Task: estimate the RPBE on rescaled r²SCAN geometries result for a free-standing wire, 0.44 nm across and running along [100], of cubic tungsten (W) (space group Im-3m) (3 atoms per repeat) (remark: this method missed its lab check on elements' work functions).
Answer: work function 3.87 eV

Task: estimate the PBEsol on rescaled r²SCAN geometries result for a substrate-free layer, 0.82 nm thick, parallel to the (110) plane of cubic ruthenium monosilicide (RuSi) (space group Pm-3m) (4 atomic layers) (remark: this method missed its lab check on elements' work functions).
Answer: work function 5.01 eV

Task: estimate the rev-vdW-DF2 result for adsorbed layer of H atoms on Si-terminated tetragonal MoSi2(112) (1.24 nm² cell).
Answer: work function (7.3 per nm²) 4.85 eV, mean Bader charge per adsorbate (7.3 per nm²) -0.53 e, work function (9.7 per nm²) 4.74 eV, mean Bader charge per adsorbate (9.7 per nm²) -0.48 e, work function (12.1 per nm²) 4.63 eV and mean Bader charge per adsorbate (12.1 per nm²) -0.50 e

Q: What does DFT-r2SCAN give for a free-standing wire, 0.65 nm across and running along [0001], of hexagonal niobium disilicide (NbSi2) (space group P6222) (15 atoms per repeat, as Nb5Si10) (remark: this method missed its lab check on elements' work functions; partly reconstructed from the ideal cut)?
A: The work function is 4.55 eV.

Task: estimate the rev-vdW-DF2 result for NO/δ-Ni2Si(100), Ni-terminated surface (lattice constants c > a > b) (1.05 nm² cell).
Answer: work function (5.7 per nm²) 4.98 eV, mean Bader charge per adsorbate (5.7 per nm²) -0.34 e, work function (7.6 per nm²) 5.26 eV, mean Bader charge per adsorbate (7.6 per nm²) -0.40 e, work function (9.6 per nm²) 5.61 eV and mean Bader charge per adsorbate (9.6 per nm²) -0.48 e

Q: What does rev-vdW-DF2 give for an adlayer of IrCp on Ir(111) (1.03 nm² cell) (remark: a forced packing, past saturation)?
A: The work function (4.8 per nm²) is 4.05 eV and the mean Bader charge per adsorbate (4.8 per nm²) is 0.03 e.

Task: estimate the rev-vdW-DF2 result for a cyclopentadienyl (Cp) adlayer on Ni(111) (1.32 nm² cell).
Answer: work function (0.8 per nm²) 4.64 eV, mean Bader charge per adsorbate (0.8 per nm²) -0.27 e, work function (1.5 per nm²) 4.16 eV, mean Bader charge per adsorbate (1.5 per nm²) -0.33 e, work function (2.3 per nm²) 3.79 eV and mean Bader charge per adsorbate (2.3 per nm²) -0.38 e

Q: What does rev-vdW-DF2 give for an adlayer of atomic Pt on Si-terminated PtSi(011) (axes b < a < c) (1.58 nm² cell)?
A: The work function (0.6 per nm²) is 5.04 eV and the mean Bader charge per adsorbate (0.6 per nm²) is -0.84 e.

Task: estimate the rev-vdW-DF2 result for an adlayer of TiCp on Si-terminated C49-TiSi2(021) (axes a < c < b) (1.9 nm² cell).
Answer: work function (2.1 per nm²) 4.23 eV, mean Bader charge per adsorbate (2.1 per nm²) 0.73 e, work function (2.6 per nm²) 3.98 eV, mean Bader charge per adsorbate (2.6 per nm²) 0.69 e, work function (3.2 per nm²) 3.77 eV and mean Bader charge per adsorbate (3.2 per nm²) 0.65 e

Task: estimate the r²SCAN+rVV10 result for an Ni(110) substrate with a pseudomorphic Co coating (2 monolayers) (remark: the program warned about an electronic state).
Answer: work function 4.42 eV, shortest distance from the first layer to substrate Ni 2.47 Å, Bader charge per atom of the first layer 0.03 e, magnitude of the top layer's Hirshfeld spin moment per atom 2.01 μB and top layer's d-band centre relative to the Fermi level -1.85 eV

Task: estimate the PBEsol on rescaled r²SCAN geometries result for a substrate-free layer, 0.7 nm thick, parallel to the (10-10) plane of hexagonal ruthenium (Ru) (space group P63/mmc) (6 atomic layers, both faces Ru-terminated and cut 0.78 Å above the next layer, with 8.7 Cl atoms/nm² adsorbed in an ordered layer on the top face) (remark: this method missed its lab check on elements' work functions).
Answer: work function (mean of the top and bottom faces) 5.01 eV

Q: What does rev-vdW-DF2 give for an adsorbate layer of NH2 on Mo5Si3(110) with Si termination (1.01 nm² cell)?
A: The work function (1.0 per nm²) is 4.53 eV, the mean Bader charge per adsorbate (1.0 per nm²) is -0.44 e, the work function (4.0 per nm²) is 3.52 eV, the mean Bader charge per adsorbate (4.0 per nm²) is -0.54 e, the work function (6.0 per nm²) is 3.13 eV and the mean Bader charge per adsorbate (6.0 per nm²) is -0.62 e.

Task: estimate the r²SCAN+rVV10 result for a full inhibitor layer of CF3C2H4SH (bound by CF3C2H4SH → C3H4SF3* + ½ H2) on bare molybdenum(110) (1.54 nm² cell, 5.9 molecules per nm²) (remark: its electronic state is in doubt).
Answer: work function 4.99 eV

Q: What does rev-vdW-DF2 give for an adlayer of IrCp on Al/Ir-terminated IrAl(110) (1.79 nm² cell)?
A: The work function (0.6 per nm²) is 4.62 eV, the mean Bader charge per adsorbate (0.6 per nm²) is -0.75 e, the work function (1.1 per nm²) is 4.03 eV, the mean Bader charge per adsorbate (1.1 per nm²) is -0.14 e, the work function (1.7 per nm²) is 3.78 eV and the mean Bader charge per adsorbate (1.7 per nm²) is -0.19 e.

Q: What does r²SCAN+rVV10 give for pseudomorphic Ir on Pt(110) (2 monolayers) (remark: the program warned about an electronic state; the slab's magnetism may be an artefact)?
A: The work function is 5.13 eV, the shortest distance from the first layer to substrate Pt is 2.88 Å, the Bader charge per atom of the first layer is 0.06 e, the magnitude of the top layer's Hirshfeld spin moment per atom is 0.36 μB and the top layer's d-band centre relative to the Fermi level is -2.28 eV.

Q: What does r²SCAN+rVV10 give for an V(110) substrate with a pseudomorphic Rh coating (3 monolayers) (remark: the slab's magnetism may be an artefact)?
A: The work function is 5.25 eV, the shortest distance from the first layer to substrate V is 2.52 Å, the Bader charge per atom of the first layer is -0.43 e, the magnitude of the top layer's Hirshfeld spin moment per atom is 0.79 μB and the top layer's d-band centre relative to the Fermi level is -1.96 eV.

Task: estimate the rev-vdW-DF2 result for an adsorbate layer of CH3 on Al3Ta(110) with Al termination (1.4 nm² cell) (remark: the surface itself rearranges; at best metastable in rev-vdW-DF2).
Answer: work function (10.0 per nm²) 4.67 eV

Q: What does rev-vdW-DF2 give for atomic iodine adsorbed as a layer on Si-terminated NiSi2(111) (1.15 nm² cell)?
A: The work function (3.5 per nm²) is 5.17 eV, the mean Bader charge per adsorbate (3.5 per nm²) is -0.41 e, the work function (4.3 per nm²) is 5.23 eV, the mean Bader charge per adsorbate (4.3 per nm²) is -0.40 e, the work function (5.2 per nm²) is 5.11 eV and the mean Bader charge per adsorbate (5.2 per nm²) is -0.39 e.

Task: estimate the rev-vdW-DF2 result for an overlayer of CH3O on the Mo/N-terminated (001) surface of β-Mo2N (1.08 nm² cell).
Answer: work function (9.3 per nm²) 3.48 eV, mean Bader charge per adsorbate (9.3 per nm²) -0.51 e, work function (11.1 per nm²) 3.59 eV and mean Bader charge per adsorbate (11.1 per nm²) -0.47 e

Task: estimate the rev-vdW-DF2 result for adsorbed layer of W atoms on Si-terminated tetragonal WSi2(112) (1.24 nm² cell) (remark: the surface itself rearranges; lies above a mixture of thinner and denser layers in rev-vdW-DF2; may be far too high, as forms that rebuild the surface were set aside).
Answer: work function (9.6 per nm²) 4.69 eV and mean Bader charge per adsorbate (9.6 per nm²) 0.07 e

Task: estimate the rev-vdW-DF2 result for an adlayer of OH on Si-terminated MnP-type RhSi(011) (axes b < a < c) (1.58 nm² cell) (remark: the surface itself rearranges; at best metastable in rev-vdW-DF2).
Answer: work function (13.9 per nm²) 4.65 eV and mean Bader charge per adsorbate (13.9 per nm²) -0.76 e

Task: estimate the rev-vdW-DF2 result for a layer of adsorbed OH on the Al-terminated γ-TiAl(110) slab (1.37 nm² cell).
Answer: work function (11.0 per nm²) 3.31 eV, mean Bader charge per adsorbate (11.0 per nm²) -0.88 e, work function (13.1 per nm²) 3.55 eV and mean Bader charge per adsorbate (13.1 per nm²) -0.85 e

Q: What does rev-vdW-DF2 give for Al(CH3) adlayer on the Pt(111) surface (1.29 nm² cell)?
A: The work function (6.2 per nm²) is 4.41 eV, the mean Bader charge per adsorbate (6.2 per nm²) is 1.39 e, the work function (7.8 per nm²) is 4.51 eV, the mean Bader charge per adsorbate (7.8 per nm²) is 1.40 e, the work function (8.6 per nm²) is 4.51 eV and the mean Bader charge per adsorbate (8.6 per nm²) is 1.41 e.

Q: What does r²SCAN+rVV10 give for pseudomorphic Re on single-layer MoS2 (2 monolayers)?
A: The work function is 4.84 eV, the shortest distance from the first layer to substrate S is 2.43 Å, the Bader charge per atom of the first layer is 0.23 e, the magnitude of the top layer's Hirshfeld spin moment per atom is 0.00 μB and the top layer's d-band centre relative to the Fermi level is -1.31 eV.